[mBJ] MgBa2N6Si6O6 (space group R-3): conduction-band effective mass = 0.66 m₀